Task: estimate the r2SCAN result for Zn2AuAgSr (Imm2).
Answer: density of states at the Fermi level with spin-orbit coupling 0.35 per eV per atom